First-principles data

ωB97M(2)//PBE0-D3(BJ) run on gas-phase reaction Nb(NtBu)(NEt2)3 + H2 → Nb(NtBu)H(NEt2)2 + HNEt2 (remark: not checked against measurements) finished: enthalpy of activation at 298 K (one step, relative to separated reactants) = 114.1 kJ/mol
RPBE + harmonic transition-state theory on rescaled r2SCAN geometries and vibrations run on tantalum nitride (TaN) (space group #189), interstitial chlorine (Cl(i)) diffusion, at rest Cl takes a site of N and pushes that atom out, in the fastest direction, nearly isotropic, under 1 bar of Cl2, as if the solution stayed dilute and no compound formed (remark: not checked against measurements; the small cell strains the interstitial, raising its energy; the small cell strains the saddle, raising its energy; one saddle of the network is mostly a move of host atoms, with an assumed prefactor; a lower path may have been missed) finished: common logarithm of the permeability coefficient in atoms per metre per second at 100 °C = -124.7, common logarithm of the permeability coefficient in atoms per metre per second at 400 °C = -61.1, common logarithm of the permeability coefficient in atoms per metre per second at 800 °C = -31.6